DFT results

| Formula | Symmetry | System | Method | Remark | Surface energy σ [J/m²] |
|---|---|---|---|---|---|
| cubic Sc3AlH (110) surface | Pm-3m, no. 221 | - | r²SCAN+rVV10 | - | 1.6 |
| tetragonal Ga2ZrTiSe2 (001) surface | P4mm, no. 99 | - | r²SCAN+rVV10 | - | 0.6 |
| tetragonal ZrVSi (001) surface | I4/mmm, no. 139 | - | r²SCAN | - | 1.9 |
| antiperovskite La3PbC (110) surface | - | - | r²SCAN+rVV10 | perhaps lowered by a distortion | 1.0 |
| hexagonal Ce2Os2I (0001) surface | P-6m2, no. 187 | - | r²SCAN | - | 0.5 |
| Na2PtO2 | Immm | (001) surface | r²SCAN | - | 0.8 |
| MgPdBi | F-43m | (111) surface | r²SCAN+rVV10 | - | 0.9 |
| BaHo2BeO5 | P4/mbm | (101) surface | r²SCAN | - | 0.8 |
| monoclinic niobium(V) oxychloride (NbOCl3) | Cc, no. 9 | (22-1) face | r²SCAN+rVV10 | - | 0.2 |
| trigonal BaPtSbH (10-11) surface | P3m1, no. 156 | - | r²SCAN+rVV10 | - | 0.7 |
| tetragonal HfPSe (100) surface | P4/nmm, no. 129 | - | r²SCAN | - | 1.3 |
| beta-zirconium nitride iodide (0001) surface | - | - | r²SCAN+rVV10 | - | 0.1 |
| ThCr2Si2-type LaIr2Si2 (001) surface | - | another cut | r²SCAN | - | 1.4 |
| cubic Lu2NiIr (111) surface | Fm-3m, no. 225 | no spin | r²SCAN | - | 1.5 |
| LaNiSi2 | Cmcm | (100) surface, no spin | r²SCAN | - | 1.5 |
| CsNO2 | Imm2 | (001) surface | r²SCAN+rVV10 | may be polar | 0.2 |
| monoclinic Pr2FeCoSi6 (001) surface | Cm, no. 8 | no spin | r²SCAN | - | 1.5 |
| rhombohedral Ca2Ir3Si (0001) surface | R-3m, no. 166 | - | r²SCAN | - | 1.2 |
| tetragonal NbRh4 (121) surface | I4/m, no. 87 | - | GGA-PBE | - | 2.0 |
| antiperovskite Ba3SnO | Pm-3m | (100) surface | GGA-PBE | - | 0.6 |
| tetragonal ZrIn3 (101) surface | I4/mmm, no. 139 | - | r²SCAN+rVV10 | - | 1.3 |
| trigonal Sc2AlF9 (01-11) surface | P-3m1, no. 164 | - | r²SCAN | may be polar | 1.0 |
| hexagonal SmPtP (0001) surface | P-6m2, no. 187 | - | r²SCAN | - | 1.6 |
| orthorhombic Ba3Ga3SiH (013) surface | Imm2, no. 44 | - | r²SCAN+rVV10 | - | 0.7 |